Computed values

crystal	symmetry	case	method	remark	result
clean (110) surface of molybdenum	-	reaction MoO2Cl2 → MoO2Cl* + Cl* at a full inhibitor layer of ethanol (bound by EtOH → C2H5O* + ½ H2; 5.9 per nm²), 1.54 nm² cell, gas at 10 Pa	transition-state theory on optB88-vdW//r2SCAN+rVV10	not checked against measurements; from a constrained structure, not a true saddle; the adsorbed precursor is ionized, so this holds only at about one per cell; the inhibitors move aside, over an unknown barrier; the top may be a constrained point on the way into the layer; with estimated vibrations	Arrhenius activation energy at 400 °C, relative to the adsorbed state 0.40 eV; common logarithm of the forward reaction rate coefficient (per second, from the adsorbed state) at 400 °C 8.9
bare cubic TaN(100), distorted	-	H2 adsorbed, 1.54 nm² cell	optB88-vdW//r2SCAN+rVV10	not checked against measurements; a structure isn't fully relaxed; its electronic state is in doubt; the ideal slab's distortion is peculiar to this cell	E_ads of the molecule (negative = bound) -0.08 eV
HfB2	P6/mmm	slip by 1/3[11-2-3] on the (01-11) plane, between atomic planes 1.43 Å apart	DFT-r2SCAN	-	slip vector magnitude 4.685 Å
electron-induced loss of a singly charged hydrogen cation from gas-phase CH2OH leaving neutral HCHO and 2 free electrons	-	parent molecule: hydroxymethyl radical	CCSD(T)//ωB97X-D3(BJ)	not checked against measurements	0 K thermochemical limit for the reaction 14.82 eV